First-principles data

1. orthorhombic ordered Hg₀.₄Zn₀.₆S(010) in Imm2, 9.9 Å film: GAM (remark: doubtful: it includes the strain energy of another functional's geometry) specific surface energy 0.25 J m-2
2. monoclinic V₃Mo₈(100) in C2/m, 9.4 Å film: r2SCAN+SOC specific surface energy 3.28 J m-2
3. Heusler ScPd₂Sn(110), 6.9 Å film: optB88-vdW (remark: doubtful: it includes the strain energy of another functional's geometry) specific surface energy 1.21 J m-2
4. trigonal KNaGe₂As₂(11-20) in P3m1, 5.7 Å film: PBEsol+D3(BJ) (remark: doubtful: it includes the strain energy of another functional's geometry) specific surface energy 0.61 J m-2
5. trigonal NiCuSb₂(11-20) in P-3m1, 14.2 Å film: PBEsol specific surface energy 0.97 J m-2
6. Ir7Rh2 in P-31m, (10-10) surface, 8.1 Å film: HSE06 (remark: doubtful: it includes the strain energy of another functional's geometry) specific surface energy 3.06 J m-2
7. rhombohedral Ti₃WRu₄(11-20) in R-3m, 10.8 Å film: PBEsol specific surface energy 2.49 J m-2
8. AgCu3Au4Sn4 in C2/m, (010) surface, 19.6 Å film: HSE06 (remark: doubtful: it includes the strain energy of another functional's geometry) specific surface energy 0.82 J m-2
9. orthorhombic Sc₇Co₂Se₂(010) in Imm2, 6.9 Å film: HSE06 (remark: doubtful: it includes the strain energy of another functional's geometry) specific surface energy 1.89 J m-2
10. rhombohedral TaIr₃(0001) in R-3m, 17.8 Å film: HSE06 (remark: doubtful: it includes the strain energy of another functional's geometry) specific surface energy 3.04 J m-2
11. cubic PdHg(110) in P2₁3, 11.0 Å film: PBEsol specific surface energy 0.98 J m-2
12. tetragonal UBi₂(100) in P4/nmm, 8.8 Å film: PBEsol+SOC (remark: not the ground state; doubtful: the cells may differ in a second way, such as a distortion that only some of them made, so their differences needn't come from the stated change) specific surface energy 0.90 J m-2